Simulation summary

CoSeS (P2₁3) by DFT (PBEsol) -> enthalpy of formation -0.43 eV/atom
La-Y-Pd compound LaY₂Pd₉ (P4/mmm) by DFT (PBEsol) -> DOS within ~0.4 eV of EF 0.543 states/eV per atom
Sr-Ag-Zn-In compound SrAgZn₂In (Imm2), (100) face, 8.7 Å thick by HSE06 hybrid DFT -> WF 3.33 eV
CeH₂P₂O₆, two-dimensional structure by HISS -> CBM depth below vacuum 4.18 eV
palladium telluride Pd₂Te₃ (R3̄m), (112̄0) face, 8.1 Å thick by r2SCAN meta-GGA -> calculated band-gap energy 0.00 eV
KLiBr2 (Cmcm) by HSE06 hybrid DFT -> calculated minimum direct band gap 5.562 eV
ErBi₂O₄I (P4/mmm) by r2SCAN meta-GGA -> calculated maximum gap around the Fermi energy 1.790 eV, calculated HOMO-LUMO energy gap ΔEHL 1.790 eV
Ca2LaIr (Pnma), (100) surface, 3.8 Å film by vdW-DF-cx -> WF 1.50 eV
Ra2AsI (R-3m) by OFR2 (remark: doubtful) -> conduction-band effective mass 0.49 m_0
Ti₃Pt₂PdZn₂Al (Amm2) by HSE12s -> DOS within ~0.4 eV of EF 0.515 states/eV per atom
Fe₂Pt₂PdMn₂Ni (C2/m) by SOGGA -> DOS within ~0.4 eV of EF 1.110 states/eV per atom, spin polarization near EF -14.62 %, largest atomic spin magnetic moment 3.154 μ_B
V-Cr-Pt compound VCrPt₆ (P4/mmm), point defect Au_Pt (next to 8 Pt and 4 V), site fraction 1/24 by DFT (PBEsol) -> DOS within ~0.4 eV of EF 0.966 states/eV per atom, spin polarization near EF 58.72 %, net μ_spin per cell 15.91 μ_B, largest atomic spin magnetic moment 2.979 μ_B
yttrium nickel boride Y₂Ni₆B, (111)-oriented slab, ≈9-Å-thick layer with the outermost Y substituted by La, indices in the ordered crystal's lattice basis by DFT (PBEsol) -> WF 3.03 eV
Cu₃AsSe₄ (P4̄3m), point defect Sb_As, site fraction 1/8 by DFT (PBEsol) -> ΔE_sub -0.24 eV
scandium nickel silicide Sc₂Ni₆Si (P3̄m1), (0001) face, 5.3 Å thick by r2SCAN meta-GGA -> mean nearest-neighbour (NN) spacing 2.336 Å, distance between the top and bottom atomic planes of the slab 3.340 Å, minimum atomic pair distance r_min 2.235 Å
Ca-Cu-In compound CaCuIn₂ (Cmcm), point defect Sr_Ca, site fraction 1/8 by vdW-DF2 (remark: doubtful: it includes the strain energy of another functional's geometry) -> ΔE_sub 0.01 eV